Computed values

Compound, System, Functional, Result
"ZrO2:(Sc,H) in the polar Pca2₁ phase, 6.25% cation-site Sc and 3.12% anion-site H", "σ = 0, single SQS configuration, Zr30Sc2O62H2", r2SCAN+rVV10, CN_eff(Sc) 6.9; average bond length of Sc 2.154 Å; CN_eff(Zr) 6.8; average bond length of Zr 2.144 Å; CN_eff(O) 3.4; average bond length of O 2.142 Å
"tetragonal P42/nmc Hf0.5Zr0.5O2 with Sc and Mo substituting 12.5% and 6.25% of the cations, respectively", "σ = 0, single SQS configuration, Hf13Zr13Sc4Mo2O64", r2SCAN+rVV10, CN_eff(Sc) 6.7; average bond length of Sc 2.173 Å; CN_eff(Hf) 6.6; average bond length of Hf 2.134 Å; CN_eff(Zr) 6.8; average bond length of Zr 2.155 Å
Sc-doped monoclinic ZrO2 (P21/c) with Sc on 12.5% of cation sites and charge-compensating vacancies on 3.12% of O sites, "lattice-matched to the polar phase's (001) plane under +2% biaxial strain, own minimum-energy orientation, cation disorder from a single Zr28Sc4O62 SQS", r2SCAN+rVV10, CN_eff(Sc) 6.1; average bond length of Sc 2.122 Å; CN_eff(Zr) 6.5; average bond length of Zr 2.133 Å; CN_eff(O) 3.4; average bond length of O 2.134 Å